{"formula": "ordered Hf2CoNiSi2.5Ge1.5", "sg": "Cm", "xc": "r2SCAN", "D(E) averaged from about 0.4 eV below to about 0.4 eV above E_F [states/eV per atom]": 0.354, "excess enthalpy over a mechanical mixture of Pm Hf2CoNiSi4 and Pm Hf2CoNiGe4 [meV atom⁻¹]": 11.13}
{"formula": "ScPdNi2", "sg": "P4/mmm", "case": "Au substituting for Pd, 1 in 8", "xc": "r2SCAN", "remark": "doubtful", "total spin moment per cell [μ_B]": 4.026}
{"formula": "Ge2K2O7Pb2", "sg": "P-3", "xc": "HSE06", "calculated max. energy gap near E_F [eV]": 4.222, "calculated HOMO-LUMO energy gap ΔE_HL [eV]": 4.222}
{"formula": "Sr2Zn3SnGe4", "sg": "P-4m2", "case": "neutral Zn-on-Ge antisite (site 1 of 3), 30-atom cell, from the pure elements", "xc": "HSE06", "remark": "doubtful: it includes the strain energy of another functional's geometry", "E_form [eV]": 0.4}
{"formula": "Ga3B5N7As", "sg": "R3m", "case": "Be substituting for B (site 3 of 5), 20% Be", "xc": "rVV10", "D(E) averaged from about 0.4 eV below to about 0.4 eV above E_F [states/eV per atom]": 0.185}
{"formula": "BiGa3Pt4Sr2", "sg": "C222", "case": "tin-on-gallium substitution (Sn_Ga) (4-fold site), on 1 of 9 sublattice sites", "xc": "PET-OMat-S (machine-learned potential)", "substitutional energy [eV]": 0.0}
{"formula": "ordered Hf0.5Ti0.5Si0.5Ge0.5", "sg": "P21/m", "case": "(010) surface plane, slab thickness = 7.4 Å", "xc": "PBEsol", "calculated energy gap [eV]": 0.0}
{"formula": "Al3CuRu", "sg": "I4mm", "case": "(110) surface plane, slab thickness = 4.4 Å", "xc": "LDA", "vacuum work function [eV]": 4.6}
{"formula": "F6NaPtRb", "sg": "P312", "case": "neutral native rubidium interstitial (Rb_i), relative to the pure elements, supercell of 27 atoms", "xc": "PBEsol", "E_form [eV]": -1.4}
{"formula": "CoN3Ra", "sg": "C2/m", "case": "(010) surface plane, slab thickness = 8.9 Å", "xc": "HISS", "IP [eV]": 2.7}
{"formula": "FeRh4Si2", "sg": "R-3m", "xc": "r2SCAN", "magnetic moment per atom [μB per atom]": 0.6}
{"formula": "TaW3Mo", "sg": "Fmm2", "xc": "PBEsol", "bulk modulus [GPa]": 290}
{"formula": "Bi2HgSn2", "sg": "P-1", "case": "(001) surface plane, slab thickness = 17.2 Å", "xc": "optB86b-vdW", "vacuum work function [eV]": 4.2}
{"formula": "Ge4Si5Sn3", "sg": "Cm", "case": "neutral tin vacancy (V_Sn) (next to 2 Ge and 2 Si), relative to the pure elements, supercell of 24 atoms", "xc": "r2SCAN", "E_form [eV]": 1.7}
{"formula": "Hf4Ti3N7", "sg": "R3m", "case": "C substituting for N (site 5 of 7), 4.76% C", "xc": "PBEsol", "D(E) averaged from about 0.4 eV below to about 0.4 eV above E_F [states/eV per atom]": 0.343}
{"formula": "Mn3O4", "sg": "I41/a", "xc": "PBEsol+DMFT", "maximum long-time d-shell magnetic moment in the paramagnetic phase [μ_B]": 4.809, "maximum equal-time d-shell moment [μ_B]": 4.829}
{"formula": "AlCuHfIr", "sg": "F-43m", "case": "(110) surface plane, slab thickness = 4.4 Å", "xc": "r2SCAN+SOC", "D(E) averaged from about 0.2 eV below to about 0.2 eV above E_F [states/eV per atom]": 0.900}
{"formula": "HfMoSi4", "sg": "P4/mmm", "case": "(110) surface, 9.1 Å film", "xc": "LDA", "D(E) averaged from about 0.2 eV below to about 0.2 eV above E_F [states/eV per atom]": 0.563}
{"formula": "chalcopyrite MgP2Si", "case": "ruthenium-on-silicon substitution (Ru_Si), on 1 of 10 sublattice sites", "xc": "PET-MAD-S 1.6 (machine-learned potential)", "substitutional energy [eV]": 1.7}
{"formula": "AsRu6Ti5", "sg": "Immm", "xc": "PBEsol", "softest optical mode frequency at q = 0 (negative if unstable) [cm^-1]": 135.9}
{"formula": "Ag4In5", "case": "(100) surface slab, ca. 10 Å thick, outermost indium exchanged for gold", "xc": "r2SCAN", "remark": "doubtful: the cells may differ in a second way, such as a distortion that only some of them made, so their differences needn't come from the stated change", "vacuum work function [eV]": 4.2}
{"formula": "ScOCl", "case": "Br substituting for Cl in a sheet, 1 in 8", "xc": "HISS", "IP [eV]": 9.3}
{"formula": "YZn4Zr", "sg": "F-43m", "case": "neutral zirconium vacancy (V_Zr), 24-atom supercell", "xc": "PBEsol", "D(E) averaged from about 0.4 eV below to about 0.4 eV above E_F [states/eV per atom]": 0.811}
{"formula": "Co3Si", "sg": "Cmcm", "case": "(001) surface plane, slab thickness = 7.3 Å", "xc": "r2SCAN", "average nearest-neighbor distance [Å]": 2.365, "slab thickness between the outermost nuclei [Å]": 5.703, "min. internuclear distance [Å]": 2.340}
{"formula": "TiSi", "sg": "Cmcm", "case": "(010) surface, 14.0 Å film", "xc": "HSE06", "D(E) averaged from about 0.2 eV below to about 0.2 eV above E_F [states/eV per atom]": 0.523}
{"formula": "ordered Hf0.125Ti0.875N", "sg": "Cmmm", "xc": "r2SCAN", "D(E) averaged from about 0.4 eV below to about 0.4 eV above E_F [states/eV per atom]": 0.415}
{"formula": "La3GaO", "sg": "Pm-3m", "case": "Cl substituting for O, 1 in 8", "xc": "HSE06", "D(E) averaged from about 0.4 eV below to about 0.4 eV above E_F [states/eV per atom]": 0.530}
{"formula": "FeHf2V3", "sg": "R-3m", "case": "scandium-on-hafnium substitution (Sc_Hf), on 1 of 8 sublattice sites", "xc": "HSE06", "D(E) averaged from about 0.4 eV below to about 0.4 eV above E_F [states/eV per atom]": 0.772}
{"formula": "CdSe4Sn3", "sg": "P4/mmm", "case": "(110) surface plane, slab thickness = 8.8 Å", "xc": "HSE06", "calculated energy gap [eV]": 0.3}
{"formula": "AgAu3Sc2", "sg": "P4mm", "case": "(110) surface plane, slab thickness = 9.9 Å", "xc": "PBEsol", "vacuum work function [eV]": 4.2}
{"formula": "GaNi4Ta", "sg": "C2/m", "case": "(010) surface plane, slab thickness = 7.8 Å", "xc": "HSEsol", "calculated energy gap [eV]": 0.0}
{"formula": "Mn2Co3NiAu2N", "sg": "Fmm2", "xc": "HSE06", "remark": "doubtful: it includes the strain energy of another functional's geometry", "excess enthalpy over a mechanical mixture of I4/mmm Mn2Ni4Au2N and I4/mmm Mn2Co4Au2N [meV atom⁻¹]": 3.685}